CoTa2Se6 [P-1] by r2SCAN+rVV10 -> elastic constant (C24) 3.6 GPa, elastic constant (C25) 1.8 GPa, elastic constant (C26) 1.6 GPa, elastic constant (C34) 12.7 GPa, elastic constant (C35) -1.7 GPa, elastic constant (C36) -2.4 GPa
C20H18N2O6 [P-1] by r2SCAN+rVV10 -> elastic constant (C44) 19.6 GPa, elastic constant (C55) 6.9 GPa, elastic constant (C66) 7.9 GPa, elastic constant (C14) -1.4 GPa, elastic constant (C15) 0.0 GPa, elastic constant (C16) -2.1 GPa
Cr2IrAl2B2 [Cmmm] by r2SCAN -> elastic constant (C44) 166 GPa, elastic constant (C55) 195 GPa, elastic constant (C66) 170 GPa
Sr2Al [C2/m] by r2SCAN -> elastic constant (C44) 16.6 GPa, elastic constant (C55) 12.3 GPa, elastic constant (C66) 6.8 GPa, elastic constant (C15) 2.5 GPa, elastic constant (C25) -1.7 GPa, elastic constant (C35) -1.5 GPa